Computed values

wurtz-stannite Cu2MgSiSe4
functional: DFT-HSE06
calculated band gap: 2.15 eV

HgBeTe2 [I-42d]
functional: DFT-HSE06
calculated band gap: 1.91 eV

Ag2HgSiSeS3 [Pmn21]
functional: DFT-HSE06
calculated band gap: 1.37 eV

MgBeSi2P4 [I-4]
functional: DFT-HSE06
calculated band gap: 1.97 eV

Sc4Ru7Ge6 [Im-3m]
functional: DFT-r2SCAN
calculated band gap: 0.00 eV

Zn5TeSe4 [I-4m2]
functional: evGW0
calculated band gap: 2.56 eV

Zr5Pb3O [P63/mcm]
functional: DFT-PBEsol
calculated band gap: 0.00 eV

K2NaAlO3 [C2/m]
functional: DFT-r2SCAN
calculated band gap: 3.59 eV

Sr3CaTi4O12 [Pm]
functional: DFT-HSE06
calculated band gap: 3.65 eV

CsSrPO4 [P21/m]
functional: DFT-HSE06
calculated band gap: 6.50 eV

Al2CTe [I-42d]
functional: DFT-HSE06
calculated band gap: 1.40 eV

ZrTiZnN [Cmcm]
functional: DFT-r2SCAN
calculated band gap: 0.00 eV

Cs2ZnTe2 [Ibam]
functional: DFT-HSE06
calculated band gap: 3.03 eV

CaGeTe2 [R-3m]
functional: DFT-HSE06
calculated band gap: 2.08 eV

InGeTe3 [R-3]
functional: r²SCAN+rVV10
calculated band gap: 0.88 eV

OsGa2 [Fddd], start: r²SCAN
functional: GW (G0W0@r²SCAN)
calculated band gap: 1.01 eV